r2SCAN+rVV10 predicts that a Cl atom (bonded to Si, and to Ru of the surface; one of 2 alike) of intact adsorbed SiMe2Cl2 on uncovered (0001) face of ruthenium (surface coverage 0.99 nm⁻²) (remark: at best metastable, as a reacted form is lower) has an interatomic distance between bonded Cl and Si atoms of 2.09 Å, a bond length between adsorbate Cl and surface Ru of 2.62 Å and a vertical distance above the highest heavy atom of the adsorbate-free surface of 2.6 Å.
r2SCAN+rVV10 predicts that a Cl atom (in ClH2Si; bonded to Si) of reacted SiH2Cl2 (split into ClH2Si (on As) and Cl (on Ga)) on clean In0.5Ga0.5As(110) (surface coverage 0.69 nm⁻²) (remark: the alloy is an ordered stand-in; other products may be lower) has an interatomic distance between bonded Cl and Si atoms of 2.10 Å and a vertical distance above the highest heavy atom of the adsorbate-free surface of 1.4 Å.